## ScAl7N8 [Cm], Sb on Al's site, an ordered alloy, on the 2a site with 4 N neighbours at a mean 1.91 Å
r2SCAN meta-GGA results
m_loc(Sb), q = -1, PAW-sphere projection: 0.15 μ_B